First-principles data

zincblende SiGe, Co dopant on a Si site, ordered alloy, lowest-energy configuration for each charge state | DD-r2SCAN (remark: not checked against measurements) | (0/1-) CTL above the VBM 0.36 eV | pressure derivative of the (0/-1) level position above the valence-band maximum 6 meV/GPa | pressure coefficient of E_C − ε(0/-1) -22 meV/GPa